Simulation summary

Compound & Symmetry & Theory & ΔH$_{f}$ [eV/atom] & lab value \\
\hline
YCBr & C2/m, #12 & DFT-PBEsol & -1.13 & - \\
NiCu2Au & P4/mmm & DFT (r2SCAN) & 0.03 & - \\
Th$_{2}$PoTe & P4/mmm, #123 & DFT (r2SCAN) & -1.07 & - \\
P2O3S2 & I213 & r2SCAN+rVV10 & -1.32 & - \\
Ba$_{4}$NiPtAu$_{2}$ & Pmm2, #25 & DFT (r2SCAN) & -0.57 & - \\
B2TeO6 & P21/c & DFT (r2SCAN) & -1.60 & - \\
PbF$_{2}$ & P6$_{3}$mc, #186 & DFT-PBEsol & -2.28 & PbF2 (PbCl2 type, Pnma): formation enthalpy -666 kJ/mol \\
Li$_{2}$SbO(PO$_{4}$) & P4/ncc, #130 & DFT (r2SCAN) & -2.10 & - \\
KSrIr & P-3m1, #164 & r2SCAN+rVV10 & -0.16 & - \\
YBiTe$_{2}$ & Cmcm, #63 & vdW-DF-cx & -0.90 & - \\
TlCuZnS$_{2}$ & I-4m2, #119 & r2SCAN+rVV10 & -0.54 & - \\
Na2Zn3As2Te & P63mc & DFT-PBE & -0.45 & - \\
Y3RhCu & R3 & DFT (r2SCAN) & -0.46 & - \\
Zr$_{3}$In & Pm-3m, #221 & DFT-PBE & -0.25 & - \\
CsCdScTe$_{3}$ & Cmcm, #63 & r2SCAN+rVV10 & -1.17 & - \\
ScIrSn$_{4}$ & P4/nbm, #125 & DFT (r2SCAN) & -0.35 & - \\